Computed values

Q: What does MACE-MPA-0 (machine-learned potential) give for ordered W₀.₅Mo₀.₅O₃ (space group P4mm, No. 99)?
A: The lowest optical-branch frequency at the BZ center (negative for an imaginary mode) is -108.9 1/cm.